Computed values

DFT (r2SCAN) predicts that AgTe3 in Im-3m has a formation energy of 0.0 eV atom⁻¹.